| Formula | Symmetry | Method | Result |
|---|---|---|---|
| C2H4FNS | P-1 | r2SCAN+D3(BJ) | calculated smallest direct gap 3.255 eV |
| KTi2F7 | Cmmm | PBEsol | longitudinal speed of sound in a polycrystal 6.522 km/s; transverse speed of sound in a polycrystal 3.473 km/s; elastic Debye temperature 491.9 K |